α-gallium nitride, substitutional Sn impurity at the Ga site, charge +1, defect conc. 1E20 cm-3, w/o free-carrier scattering
functional: r2SCAN + T-matrix and Boltzmann transport
remark: this method missed its lab check on dopants that give free carriers; the defect's scattering is probably a little low
κ_lat perpendicular to c at room temperature: 161 W/(m·K)
lattice contribution to the thermal conductivity in the c direction at room temperature: 159 W/(m·K)

CH₃CH(CH₃)NCHCHO* + O* → CH₃CH(CH₃)NCHCO* + OH* on Ni(111)
functional: harmonic transition-state theory on RPBE//rev-vdW-DF2
200 °C forward rate constant per site at unit coverages, log10(k/s⁻¹): 1.5
300 °C forward rate constant per site at unit coverages, log10(k/s⁻¹): 3.5
400 °C forward rate constant per site at unit coverages, log10(k/s⁻¹): 5.0
log10 of the reverse rate coefficient in s⁻¹ per surface site at 300 °C, for unit coverages of the reacting species: 2.1